Formula  Symmetry  Case  Theory  Result
MgZnCl4  C2/m  +0.8% biaxial strain in the (100) plane  MACE-MPA-0+D3(BJ) (machine-learned potential)  strain energy 0.783 meV per atom; avg. in-plane stress (+ = tension) 0.730 GPa
ScCa2TaO6  Pmm2, #25  -  PBEsol  volume per atom 13.0 Å³ per atom
WCrSi4  Cmmm, #65  (001) biaxial strain, ε = +1.6%  BLYP  computed bandgap energy 0.00 eV
ordered Hf0.25Zr0.5Ti0.25O2  Pm, #6  -2.25% biaxial (100) strain at constant perpendicular cell length  PBE  computed direct band gap 3.211 eV
MgZnO2  R-3m  -0.75% biaxial strain in the (0001) plane  PET-OMat-S (machine-learned potential)  minimum optical phonon frequency ω_min at the Γ point (imaginary modes negative) 155.9 cm⁻¹
Sn2SSe  -  sheet, +1.6% uniaxial strain in its plane, at right angles to a shortest lattice vector  PBEsol  E_vac − E_CBM 3.55 eV
tetragonal PbTiO3  -  -  GW (G0W0 from PBE)  computed bandgap energy 3.49 eV
Ba2SI2  Ibam  +1.5% uniaxial strain along [010]  HSE06@PBE  computed bandgap energy 3.63 eV